{"compound": "Y5GaAl4", "space_group": "P4/mmm", "method": "PBEsol", "lowest zone-centre optic mode frequency (negative when imaginary) [cm^-1]": 67.02}
{"compound": "L12 Pt3In", "space_group": "Pm-3m", "system": "Ge_Pt, 1 out of 24", "method": "r2SCAN+SOC", "remark": "doubtful: it includes the strain energy of another functional's geometry", "ΔE_sub [eV]": -0.06}
{"compound": "Hg2SiTe4", "space_group": "I-42m", "system": "(101) surface plane, film thickness 16.7 Å", "method": "LDA", "remark": "doubtful: it includes the strain energy of another functional's geometry", "surface energy per unit area [J/m^2]": 0.24}
{"compound": "GeS2O8", "space_group": "C2/m", "system": "P_O (site 2 of 3), 1 out of 24", "method": "r2SCAN+D3(BJ)", "calculated width of the largest electronic gap close to EF [eV]": 1.807, "calculated highest occupied to lowest unoccupied eigenvalue gap [eV]": 1.049}
{"compound": "HfGe2", "space_group": "P6_222", "system": "(0001) surface plane, film thickness 16.3 Å", "method": "HSE06", "remark": "doubtful", "density of electronic states g(E) within roughly 0.2 eV on either side of the Fermi level [states/eV per atom]": 0.377}
{"compound": "CaHfN2", "space_group": "R-3m", "system": "Mg_Ca, 1 out of 16", "method": "HSE06", "calculated width of the largest electronic gap close to EF [eV]": 1.477, "calculated highest occupied to lowest unoccupied eigenvalue gap [eV]": 1.477}
{"compound": "Be6Mn8Si6O24SeS", "space_group": "P23", "method": "r²SCAN", "remark": "not the ground state", "vt (polycrystal) [km s⁻¹]": 3.722, "Debye temperature from elastic constants [K]": 536.5}
{"compound": "Zr4SnC2As", "space_group": "P-6m2", "system": "P_As, 1 out of 4", "method": "PBEsol", "ΔE_sub [eV]": -0.40}
{"compound": "HfCoSi3", "space_group": "Cmmm", "system": "(100) surface plane, film thickness 7.6 Å", "method": "r2SCAN+rVV10", "density of electronic states g(E) within roughly 0.2 eV on either side of the Fermi level [states/eV per atom]": 0.568}
{"compound": "RbTiSe2", "space_group": "C2/c", "system": "(001) surface plane, film thickness 11.0 Å", "method": "HSE03", "electron affinity [eV]": 3.83}
{"compound": "TaTi3P4", "space_group": "C2", "method": "PET-OMat-S (machine-learned potential)", "formation energy [eV per atom]": -1.01}
{"compound": "V2Ru5Ir", "space_group": "Amm2", "system": "neutral v_Ir, relative to the pure elements, supercell of 32 atoms", "method": "LDA", "remark": "doubtful: it includes the strain energy of another functional's geometry", "formation enthalpy [eV]": 3.56}
{"compound": "RaB2SnO6", "space_group": "R-3", "system": "neutral V_Sn, calculated in a cell of 40 atoms", "method": "r²SCAN", "mean outward NN displacement Δr around the defect [Å]": 0.289, "maximum host-atom displacement Δr_max [Å]": 0.474}
{"compound": "NiOsAl4B4", "space_group": "P4/m", "method": "r²SCAN", "density [g/cm³]": 6.597, "average distance from each atom to its closest neighbor [Å]": 2.066, "unit cell dimension a [Å]": 5.590, "cell length c [Å]": 3.223, "mean interatomic distance between nickel and its 4 nearest neighbouring atoms [Å]": 2.252, "mean interatomic distance between osmium and its 4 nearest neighbouring atoms [Å]": 2.284}
{"compound": "Mg2Cd3Se2Te3", "space_group": "Imm2", "system": "(100) surface plane, film thickness 6.7 Å", "method": "r²SCAN", "remark": "doubtful: the cells may differ in a second way, such as a distortion that only some of them made, so their differences needn't come from the stated change", "electron affinity [eV]": 3.71}
{"compound": "Ag2CrO2", "system": "(10-10)-oriented slab, ~10 Å thick, outermost Ag replaced by Cu", "method": "r²SCAN", "density of electronic states g(E) within roughly 0.2 eV on either side of the Fermi level [states/eV per atom]": 0.240, "spin polarization ratio near the Fermi energy [%]": 79.53, "highest spin magnetic moment among all atomic sites [μB]": 2.513}